compound; symmetry; case; functional; result; observed
CuAu-ordered GaP0.5As0.5; -; -2% (001) biaxial strain; DFT-PBEsol; "elastic tensor component C33 138.3 GPa; elastic tensor component C44 60.58 GPa; strain energy 7.694 meV atom⁻¹; average in-plane stress (tensile positive) -2.750 GPa; Hill-averaged Poisson ratio 0.262; speed of sound (longitudinal, polycrystalline) 5.535 km s⁻¹"; -
ordered InP0.75Sb0.25; I-42m; -; DFT-PBEsol; "elastic tensor component C33 83.87 GPa; elastic tensor component C44 37.77 GPa; Hill-averaged Poisson ratio 0.292; estimated Vickers hardness (empirical correlation) 4.317 GPa; speed of sound (longitudinal, polycrystalline) 4.370 km s⁻¹; aggregate shear-wave velocity VS 2.369 km s⁻¹"; -
delta-Ni2Al3; P-3m1; -; DFT-PBEsol; "elastic tensor component C33 298.8 GPa; elastic tensor component C44 95.21 GPa; Hill-averaged Poisson ratio 0.234; speed of sound (longitudinal, polycrystalline) 7.374 km s⁻¹; aggregate shear-wave velocity VS 4.346 km s⁻¹; Debye temperature (elastic) 602.3 K"; -
Lu; P63/mmc; -; DFT-PBEsol; "elastic tensor component C33 101.0 GPa; elastic tensor component C44 34.89 GPa; Drude plasma energy ħω_p averaged over directions 4.406 eV; Drude plasma frequency for light polarized in the basal plane 3.727 eV; ħω_p,c 5.520 eV; ρ0λ averaged over transport directions 9.366 10⁻¹⁶ Ω m²"; C33 80.86 GPa (hcp, single crystal, 300 K, adiabatic), C44 26.79 GPa (hcp, single crystal, 300 K, adiabatic)